crystal  space group  system  method  remark  result
N1 Nb1 O2 Pb1  P4/mmm, #123  3 GPa  DFT-HSE06  -  computed direct band gap 0.573 eV
Ag1 P1 Ru1  F-43m, #216  -  DFT-HSE06  doubtful: it includes the strain energy of another functional's geometry  E_f 0.08 eV atom⁻¹